First-principles data

formula	space group	case	theory	work function [eV]
GeC	P-6m2	(11-20) surface, 4.8 Å film	SG4	4.6